Computed values

| Formula | Symmetry | System | Method | Remark | Result | measured |
|---|---|---|---|---|---|---|
| AlTl$_2$NaF$_6$ | Fm$\bar{3}$m, #225 | - | HSE06 | - | magnetic moment 0.00 μB/atom | - |
| NaCl-type PrN | - | - | PBE | - | shear modulus G 91 GPa; Young's modulus (Y) 223 GPa | - |
| YKCs$_2$Br$_6$ | P2$_1$/c, #14 | - | HSE06 | - | calculated smallest valence-to-conduction band separation at the same k-point 5.79 eV | - |
| HfScAcBaO$_6$ | P1, #1 | - | r2SCAN | - | energy above the lowest-energy combination of other phases 18 meV/atom | - |
| Ba$_2$PBr | R$\bar{3}$m, #166 | - | r²SCAN+rVV10 | - | density ρ 4.35 g cm⁻³; energy above the lowest-energy combination of other phases -63 meV/atom; cohesive energy (E$_{coh}$) 4.22 eV per atom | density = 4.33 g/cm³ (anti-α-NaFeO2 type) |
| Mn$_2$La$_3$As$_2$F$_7$ | Amm2, #38 | - | r²SCAN+U | - | ΔE$_f$ -3.15 eV per atom | - |
| VCl$_4$ | P2$_1$/c, #14 | - | r²SCAN+U | the magnetic order is undecided | magnetic moment 0.20 μB/atom | - |
| pyrochlore Ti$_2$Y$_2$O$_7$ | - | compare: structure | RPBE against the same structure | - | RPBE energy above the lower-energy polymorph in the attempt's report 18 meV/atom | - |
| Sc2CSe | R-3m | - | r²SCAN+rVV10 | - | density ρ 4.64 g cm⁻³; cohesive energy (E$_{coh}$) 6.12 eV per atom; density of states at the Fermi level 0.053 per eV per atom | - |
| HfK$_2$F$_6$ | Cmcm, #63 | - | HSE06 | - | calculated smallest valence-to-conduction band separation at the same k-point 9.18 eV | - |
| BaMgTe2 | Pnma | - | PBE | - | density ρ 4.63 g cm⁻³; energy above the lowest-energy combination of other phases 36 meV/atom; cohesive energy (E$_{coh}$) 3.37 eV per atom | - |
| V$_3$N$_2$ | R$\bar{3}$c, #167 | - | r2SCAN | - | magnetic moment 0.00 μB/atom | - |